First-principles data

Y₃Ni₂Zn₄ (No. 12) was studied in r²SCAN, where its average Bader volume of Y equals 15.9 Å^3, its average Bader volume of Ni equals 20.6 Å^3 and its average Bader volume of Zn equals 20.2 Å^3. inverse perovskite Er₃InN was studied in r²SCAN, where its average Bader volume of Er equals 17.4 Å^3, its average Bader volume of In equals 39.1 Å^3 and its average Bader volume of N equals 14.4 Å^3.